Simulation summary

wurtzite MgSe (P63mc), Hf substituting for Mg, 1 in 24 by r2SCAN => substitution energy 3.17 eV
Zr2TiSnTe8 (P2/m), I atom occupying a Te lattice site (next to 1 Sn, 1 Ti and 1 Zr), substitution level 1/16 by TM (remark: doubtful: it includes the strain energy of another functional's geometry) => substitution energy -0.71 eV
ordered Cd0.125Hg0.5Zn0.375S (P3m1), Mg atom occupying a Zn lattice site (site 3 of 3), substitution level 1/9 by HSE06 (remark: doubtful: it includes the strain energy of another functional's geometry) => substitution energy -1.37 eV
NbRhCo2 (P4/mmm), Fe atom occupying a Rh lattice site, substitution level 1/8 by SevenNet-0 (machine-learned potential) => substitution energy 0.21 eV
ordered AlAs0.5Sb0.5 (R-3m), Bi atom occupying a Sb lattice site, substitution level 1/13 by MS1 (remark: doubtful: it includes the strain energy of another functional's geometry) => substitution energy 0.27 eV
TiNb2C2 (C2/c), Ag substituting for Ti, 1 in 6 by r2SCAN+SOC => substitution energy 4.29 eV
VMo2CrO6 (R3), Mn atom occupying a Cr lattice site, substitution level 1/4 by r2SCAN (remark: doubtful: it includes the strain energy of another functional's geometry) => substitution energy 0.99 eV
Mg5ZnO6 (R32), B substituting for Zn, 1 in 4 by MACE-MPA-0 (machine-learned potential) => substitution energy 0.18 eV
Y2RhSi3 (P63/mmc), Lu substituting for Y (next to 12 Si), 1 in 8 by HSE06 (remark: doubtful: it includes the strain energy of another functional's geometry) => substitution energy 0.33 eV
CaRhP (P213), S atom occupying a P lattice site, substitution level 1/8 by PET-MAD-S 1.6 (machine-learned potential) => substitution energy -0.24 eV
Ag3Cu2NiSn2 (P-4m2), Co atom occupying a Ni lattice site, substitution level 1/4 by LDA (remark: doubtful: it includes the strain energy of another functional's geometry) => substitution energy 0.62 eV
ZrTiSn2S8 (P2/m), As substituting for S (next to 2 Sn and 1 Zr), 1 in 16 by HSE06+D3(BJ) => substitution energy 2.61 eV
keatite (silica), Ir atom occupying a Si lattice site (site 1 of 2), substitution level 1/12 by PBEsol (remark: doubtful: the run may have ended in a false, metastable or unconverged electronic or spin state) => substitution energy 9.89 eV
potassium dititanate (K2Ti2O5) (C2/m), P atom occupying an O lattice site (next to 1 Ti), substitution level 1/20 by SevenNet-l3i5 (machine-learned potential) => substitution energy 5.12 eV
ZrPdAs (P63/mmc), Y substituting for Zr (site 1 of 2), 1 in 16 by r2SCAN => substitution energy -1.24 eV
SrCuAs (P63/mmc), Pd atom occupying a Cu lattice site, substitution level 1/8 by r2SCAN => substitution energy -0.54 eV
Ga7P2As2Sb3 (Cm), Ge atom occupying a Sb lattice site (site 1 of 3), substitution level 1/9 by r2SCAN-L (remark: doubtful: it includes the strain energy of another functional's geometry) => substitution energy 0.28 eV
Y3ScO6 (R-3), As atom occupying a Sc lattice site (site 1 of 2), substitution level 1/4 by PBEsol => substitution energy 7.11 eV
4Hb-tantalum disulfide (P63/mmc), vanadium atom occupying a Ta lattice site (site 1 of 2), substitution level 1/12 by rVV10 => substitution energy 0.33 eV
V3W3Mo (P-1), Fe substituting for Mo, 1 in 4 by MACE-MPA-0 (machine-learned potential) => substitution energy 0.46 eV
ordered TaNiGe0.5Si0.5 (Pmc21), Al atom occupying a Si lattice site, substitution level 1/4 by PBEsol => substitution energy 1.24 eV
L12 TiIr3, Ag atom occupying an Ir lattice site, substitution level 1/24 by HSE06 => substitution energy 1.87 eV
ordered In2.5Ga0.5N2As (P1), Sn atom occupying an As lattice site (next to 1 Ga and 3 In), substitution level 1/4 by PBEsol => substitution energy 1.40 eV
HfW3Mo4N8 (Pm), O atom occupying a N lattice site (site 2 of 8), substitution level 1/16 by PBEsol => substitution energy -1.24 eV